DFT results

Crystal	System	Theory	Remark	Result
α-Al₂O₃(0001) hydroxylated to 15.3 bridging OH/nm²	reaction O-H* + O-B(OH)2* → (O)2B(OH)* + H2O (condensation; following O-H* + BCl3 → O-BCl2* + HCl and then O-BCl2* + H2O → O-BCl(OH)* + HCl and then O-BCl(OH)* + H2O → O-B(OH)2* + HCl; the grafted B is bonded to one O of the surface), slab area 1.37 nm² per cell	HSE06-D3(BJ)//r2SCAN+rVV10	not checked against measurements	ΔE_rxn (to separated products) 1.11 eV; reaction energy at the most stable site found, to the separated products 1.08 eV; surface reaction energy before desorption of the gaseous product 1.31 eV
gas-phase dissociative electron attachment e⁻ + Pd(OH)(Me-amd) → Pd(Me-amd)⁻ (rearranged) + OH	Me-amd: N,N'-dimethylacetamidinato	B2GP-PLYP-D3(BJ)//ωB97X-D3(BJ)	not checked against measurements	thermodynamic threshold energy at 0 K 1.62 eV